Computed values

[r2SCAN+rVV10] trisilylamine adsorbed on bare Ge(100), with buckled dimers (p(2×2)), adsorbed as the whole molecule, 0.78 per square nanometre (remark: at best metastable, as a reacted form is lower in r2SCAN+rVV10): shortest bond from adsorbate N to surface Ge = 2.21 Å, largest change in Si-N bond length on adsorption = 0.075 Å, largest change in Si-H bond length on adsorption = -0.011 Å